With DFT-PBEsol, we obtain for Ag2CO3 [C2/m] (on the lattice of Na2CO3) a mean electron effective mass of 0.47 m_e.
With DFT-PBEsol, we obtain for Ag2CrO4 (silver chromium oxide) [Cmcm] (on the lattice of Na2CrO4) a mean electron effective mass of 1.42 m_e.
With DFT-PBEsol, we obtain for a sheet of ordered PbS0.5Se0.5 (+1% biaxial strain in its plane) (remark: doubtful) a mean electron effective mass of 0.14 m_e.
Calculations on Bi2Se3 (bismuth selenide) [Pnma] (-4.5% biaxial strain in the (010) plane) with PBE+D3(BJ) yield a mean electron effective mass of 0.20 m_e. Experiment gives unstrained Bi2Se3 (R-3m) an electron mass of 0.155 m_e.
Calculations on SrAl2TiO6 (strontium aluminum titanium oxide) [R32] (at 3 GPa) with GLLB-SC (remark: doubtful) yield a mean electron effective mass of 3.29 m_e.
With PW91, we obtain for a sheet of ordered Cd0.5Zn0.5F2 (+1.2% uniaxial strain along a shortest lattice vector) a mean electron effective mass of 0.56 m_e.
Calculations on Ag2CeAs2 (silver cerium arsenide) [P-3m1] with DFT-PBE (remark: doubtful) yield a mean electron effective mass of 6.36 m_e.
Calculations on HfNNbO3 [P21] (-1.5% biaxial strain in the (001) plane) with DFT-r2SCAN (remark: doubtful) yield a mean electron effective mass of 2.24 m_e.
Calculations on ordered BaCl0.4Br1.6 [P4/n] with r2SCAN+rVV10 yield a mean electron effective mass of 0.68 m_e.
With DFT (LDA), we obtain for HgBe3S4 [P3m1] a mean electron effective mass of 0.29 m_e.
With DFT-r2SCAN, we obtain for pyrite-type AlHO2 (+1.6% uniaxial strain along [001]) a mean electron effective mass of 0.38 m_e.
With DFT-PBE, we obtain for CsSrBr3 (cesium strontium bromide) [Pnma] (-2.25% uniaxial strain along [010]) a mean electron effective mass of 0.34 m_e.
Calculations on corundum-type In2O3 (+1.5% shear strain between [1-100] and [0001]) with DFT-PBEsol yield a mean electron effective mass of 0.15 m_e. In the lab, unstrained In2O3 (Ia-3) shows an electron mass of 0.3 m_e (density-of-states).
Calculations on ordered AlP0.75Sb0.25 [Cm] (+2.4% shear strain between [010] and [001]) with LAK yield a mean electron effective mass of 0.36 m_e.
With DFT-PBEsol, we obtain for GeHfO4 [Cmmm] a mean electron effective mass of 0.34 m_e.
Calculations on Ge2O6Sn [C222] with DFT-PBE yield a mean electron effective mass of 0.38 m_e.
Calculations on LuAlO3 (lutetium aluminum oxide) [R3c] with DFT-PBEsol yield a mean electron effective mass of 0.38 m_e.
With r2SCAN+D3(BJ), we obtain for AlN [F-43m] (on the lattice of GaN) a mean electron effective mass of 0.38 m_e.
Calculations on C5Ge [P3m1] (+1.2% biaxial strain in the (0001) plane) with GFN1-xTB (tight binding) yield a mean electron effective mass of 0.91 m_e.
With PBEsol+U, we obtain for a sheet of ordered W0.5Mo0.5O3 (+1.5% uniaxial strain along a shortest lattice vector, other dimensions held) a mean electron effective mass of 0.35 m_e.
With DFT-PBEsol, we obtain for ordered Ge1.5Si1.5N4 [C2] a mean electron effective mass of 0.35 m_e.
Calculations on defect chalcopyrite Ga2HgS4 with DFT-r2SCAN yield a mean electron effective mass of 0.21 m_e.
With DFT-PBE, we obtain for Be2ZnCdO4 (beryllium zinc cadmium oxide) [Pm] (-0.5% uniaxial strain along [100]) a mean electron effective mass of 0.32 m_e.
Calculations on M'-O4TaY [P2/c] (-1.5% biaxial strain in the (100) plane) with DFT (LDA) yield a mean electron effective mass of 1.53 m_e.